Simulation summary

Crystal  Space group  System  Theory  Remark  Result  observed
orthorhombic PdNi₆AgIn₄  Pmm2  +1.5% biaxial strain in the (001) plane  DFT-PBE  -  theoretical band gap Eg 0.00 eV  -
Cu2GePAs  P4mm  -  PET-MAD-S 1.6 (machine-learned potential)  -  heat of formation 0.17 eV atom⁻¹  -
trigonal ordered Ge₀.₅Sn₀.₅O₂  P312  -  DFT (LDA)  -  theoretical band gap Eg 2.39 eV  -
rhombohedral ordered HgSe₀.₅Te₀.₅  R3m  on the lattice of Cd2SeTe  AM05  -  theoretical band gap Eg 0.00 eV  -
WMo3S8  Cm  -  r2SCAN+D3(BJ)-ATM  -  B0 55 GPa  -
rock-salt GaP  Fm-3m  -  DFT-PBEsol  -  density 5.073 g/cc; ⟨dNN⟩ 2.545 angstrom; cell length a 5.090 angstrom; shortest Ga nearest-neighbor distance 2.545 angstrom  GaP (F-43m): density = 4.13 g/cm³ (theoretical density)
orthorhombic Hf₂VTiO₈  C222  -  DFT-r2SCAN  -  maximum site-projected spin moment 0.830 μB  -
trigonal Ge₂Si₃C₃Sn₂  P3m1  +1.5% biaxial strain in the (0001) plane, other dimensions held  rev-vdW-DF2  -  ⟨dNN⟩ 2.094 angstrom; minimum distance from Ge to its nearest neighbors 2.326 angstrom; distance from germanium to the furthest atom in its first coordination sphere 2.738 angstrom  -
Sc5AlN6  P31m  on the lattice of Ga5AlN6  DFT-PBE  -  ⟨dNN⟩ 1.909 angstrom; avg. NN distance at the Sc site (4 neighbors) 1.990 angstrom  -
ZrSeTe  P3m1  at 2 GPa  DFT-PBE  -  DOS at the Fermi level 0.293 states/eV per atom; average electron speed at the Fermi level 4.506 10⁵ m/s  -
monoclinic ordered Mg₀.₅Zn₀.₅Te  Pm  -  HSE03  doubtful: it includes the strain energy of another functional's geometry  energy relative to the Cm ordering with 58% unlike pairs 3.455 meV atom⁻¹  -
tetragonal KLiMoN₂  P-4m2  -  PET-OMat-S (machine-learned potential)  without LO-TO splitting  top zone-centre optical mode 652 cm^-1  -